Computed values

Compound & Symmetry & System & Method & Result \\
\hline
monoclinic Hg$_2$AsP$_3$ & P2$_1$, No. 4 & temperature: 600, bands: hse06, carriers: holes, doping: 19 & AMSET without the carriers' screening of phonons (r2SCAN's bands fitted to HSE06's, with spin-orbit coupling) & AMSET-calculated hole mobility μ$_h$ at 600 K 34 cm²/Vs; AMSET-calculated p-type mobility at 600 K along the axis with the second-highest mobility 28 cm²/Vs; relative contribution of polar optical phonons to hole scattering in the pure crystal at 600 K 91 %; 1/τ$_{POP}$ (holes, pure crystal, 600 K) 85.6 per ps; hole mobility at p = 10¹⁹ cm⁻³ and 600 K (AMSET) 29 cm²/Vs; hole conductivity σ$_p$ from AMSET (10¹⁹ holes/cm³, 600 K) 46 S/cm \\
orthorhombic CdZnSb$_2$ & Pca2$_1$, No. 29 & temperature: 600, bands: hse06, carriers: holes, doping: 19 & AMSET without the carriers' screening of phonons (r2SCAN's bands fitted to HSE06's, with spin-orbit coupling) & AMSET-calculated hole mobility μ$_h$ at 600 K 121 cm²/Vs; AMSET-calculated p-type mobility at 600 K along the axis with the second-highest mobility 72 cm²/Vs; relative contribution of polar optical phonons to hole scattering in the pure crystal at 600 K 96 %; 1/τ$_{POP}$ (holes, pure crystal, 600 K) 46.8 per ps; hole mobility at p = 10¹⁹ cm⁻³ and 600 K (AMSET) 109 cm²/Vs; hole conductivity σ$_p$ from AMSET (10¹⁹ holes/cm³, 600 K) 176 S/cm \\
triclinic LiCuAsP$_3$ & P$\bar{1}$, No. 2 & temperature: 600, bands: hse06, carriers: holes, doping: 19 & AMSET without the carriers' screening of phonons (r2SCAN's bands fitted to HSE06's, with spin-orbit coupling) & AMSET-calculated hole mobility μ$_h$ at 600 K 65 cm²/Vs; AMSET-calculated p-type mobility at 600 K along the axis with the second-highest mobility 61 cm²/Vs; relative contribution of polar optical phonons to hole scattering in the pure crystal at 600 K 84 %; 1/τ$_{POP}$ (holes, pure crystal, 600 K) 26.2 per ps; hole mobility at p = 10¹⁹ cm⁻³ and 600 K (AMSET) 45 cm²/Vs; hole conductivity σ$_p$ from AMSET (10¹⁹ holes/cm³, 600 K) 72 S/cm \\
hexagonal CdI & P6$_3$/mmc, No. 194 & temperature: 600, bands: hse06, carriers: holes, doping: 19 & AMSET without the carriers' screening of phonons (r2SCAN's bands fitted to HSE06's, with spin-orbit coupling) & AMSET-calculated hole mobility μ$_h$ at 600 K 5 cm²/Vs; AMSET-calculated p-type mobility at 600 K along the axis with the second-highest mobility 1 cm²/Vs; relative contribution of polar optical phonons to hole scattering in the pure crystal at 600 K 89 %; 1/τ$_{POP}$ (holes, pure crystal, 600 K) 426.9 per ps; hole mobility at p = 10¹⁹ cm⁻³ and 600 K (AMSET) 5 cm²/Vs; hole conductivity σ$_p$ from AMSET (10¹⁹ holes/cm³, 600 K) 8 S/cm \\
cubic CdSeS & P2$_1$3, No. 198 & temperature: 600, bands: hse06, carriers: holes, doping: 19 & AMSET without the carriers' screening of phonons (r2SCAN's bands fitted to HSE06's, with spin-orbit coupling) & AMSET-calculated hole mobility μ$_h$ at 600 K 17 cm²/Vs; AMSET-calculated p-type mobility at 600 K along the axis with the second-highest mobility 17 cm²/Vs; relative contribution of polar optical phonons to hole scattering in the pure crystal at 600 K 98 %; 1/τ$_{POP}$ (holes, pure crystal, 600 K) 192.7 per ps; hole mobility at p = 10¹⁹ cm⁻³ and 600 K (AMSET) 16 cm²/Vs; hole conductivity σ$_p$ from AMSET (10¹⁹ holes/cm³, 600 K) 25 S/cm \\
chalcopyrite BeSnAs$_2$ & I$\bar{4}$2d, No. 122 & - & AMSET without the carriers' screening of phonons (r2SCAN's bands fitted to HSE06's, with spin-orbit coupling) & AMSET-calculated hole mobility μ$_h$ at 600 K 138 cm²/Vs; peak thermoelectric power factor (PF) for holes calculated with AMSET at 600 K 35.0 μW/(cm K²); p-type Seebeck coefficient S (10¹⁹ cm⁻³, 600 K, AMSET) 341 μV K⁻¹; peak p-type ZT at 600 K with an assumed lattice thermal conductivity 1.00; AMSET-calculated p-type mobility at 600 K along the axis with the second-highest mobility 145 cm²/Vs; 1/τ$_{POP}$ (holes, pure crystal, 600 K) 29.2 per ps \\
tetragonal indium monoxide & I4/mmm, No. 139 & - & AMSET without the carriers' screening of phonons (r2SCAN's bands fitted to HSE06's, with spin-orbit coupling) & AMSET-calculated hole mobility μ$_h$ at 600 K 21 cm²/Vs; peak thermoelectric power factor (PF) for holes calculated with AMSET at 600 K 8.8 μW/(cm K²); p-type Seebeck coefficient S (10¹⁹ cm⁻³, 600 K, AMSET) 383 μV K⁻¹; peak p-type ZT at 600 K with an assumed lattice thermal conductivity 0.41; AMSET-calculated p-type mobility at 600 K along the axis with the second-highest mobility 2 cm²/Vs; 1/τ$_{POP}$ (holes, pure crystal, 600 K) 183.7 per ps \\
HgZnTe2 & I-42d & temperature: 600, bands: hse06, carriers: holes, doping: 19 & AMSET without the carriers' screening of phonons (r2SCAN's bands fitted to HSE06's, with spin-orbit coupling) & AMSET-calculated hole mobility μ$_h$ at 600 K 28 cm²/Vs; AMSET-calculated p-type mobility at 600 K along the axis with the second-highest mobility 27 cm²/Vs; relative contribution of polar optical phonons to hole scattering in the pure crystal at 600 K 94 %; 1/τ$_{POP}$ (holes, pure crystal, 600 K) 119.4 per ps; hole mobility at p = 10¹⁹ cm⁻³ and 600 K (AMSET) 26 cm²/Vs; hole conductivity σ$_p$ from AMSET (10¹⁹ holes/cm³, 600 K) 42 S/cm \\
trigonal CsPbSb & P3m1, No. 156 & temperature: 600, bands: hse06, carriers: holes, doping: 19 & AMSET without the carriers' screening of phonons (r2SCAN's bands fitted to HSE06's, with spin-orbit coupling) & AMSET-calculated hole mobility μ$_h$ at 600 K 132 cm²/Vs; AMSET-calculated p-type mobility at 600 K along the axis with the second-highest mobility 160 cm²/Vs; relative contribution of polar optical phonons to hole scattering in the pure crystal at 600 K 86 %; 1/τ$_{POP}$ (holes, pure crystal, 600 K) 51.9 per ps; hole mobility at p = 10¹⁹ cm⁻³ and 600 K (AMSET) 100 cm²/Vs; hole conductivity σ$_p$ from AMSET (10¹⁹ holes/cm³, 600 K) 169 S/cm \\
Li5SrMgBi2Sb & R3m & temperature: 600, bands: hse06, carriers: holes, doping: 19 & AMSET without the carriers' screening of phonons (r2SCAN's bands fitted to HSE06's, with spin-orbit coupling) & AMSET-calculated hole mobility μ$_h$ at 600 K 52 cm²/Vs; AMSET-calculated p-type mobility at 600 K along the axis with the second-highest mobility 36 cm²/Vs; relative contribution of polar optical phonons to hole scattering in the pure crystal at 600 K 96 %; 1/τ$_{POP}$ (holes, pure crystal, 600 K) 105.5 per ps; hole mobility at p = 10¹⁹ cm⁻³ and 600 K (AMSET) 46 cm²/Vs; hole conductivity σ$_p$ from AMSET (10¹⁹ holes/cm³, 600 K) 74 S/cm \\
orthorhombic ZrSnTe$_3$ & Fddd, No. 70 & temperature: 600, bands: hse06, carriers: holes, doping: 19 & AMSET without the carriers' screening of phonons (r2SCAN's bands fitted to HSE06's, with spin-orbit coupling) & AMSET-calculated hole mobility μ$_h$ at 600 K 21 cm²/Vs; AMSET-calculated p-type mobility at 600 K along the axis with the second-highest mobility 18 cm²/Vs; relative contribution of polar optical phonons to hole scattering in the pure crystal at 600 K 96 %; 1/τ$_{POP}$ (holes, pure crystal, 600 K) 137.1 per ps; hole mobility at p = 10¹⁹ cm⁻³ and 600 K (AMSET) 20 cm²/Vs; hole conductivity σ$_p$ from AMSET (10¹⁹ holes/cm³, 600 K) 31 S/cm \\